First-principles data

α-Al2O3 (R-3c), Ge on Al's site next to Hf on Al's site, charge -1, spin 1/2, about C3 symmetry, nucleus: Al with 6 O at 1.85 to 1.98 Å, 4.73 Å from the atom with the most spin, mean of 3 alike; HSE; ²⁷Al nuclear quadrupole coupling constant (NQCC) 2.31 MHz; asymmetry parameter η 0.33; ∫(ρ↑ − ρ↓) dV over the atom's Voronoi cell 0.001 electrons; N_s↑ − N_s↓ in the atom's PAW sphere 0.001 electrons
AlN, aluminum-site cobalt (Co_Al), charge -2, spin 1, about C1 symmetry, nucleus: Al with 4 N at 1.88 to 1.89 Å, 5.02 Å from the atom with the most spin; r2SCAN on HSE06 geometries; ²⁷Al nuclear quadrupole coupling constant (NQCC) -0.33 MHz; ∫(ρ↑ − ρ↓) dV over the atom's Voronoi cell 0.002 electrons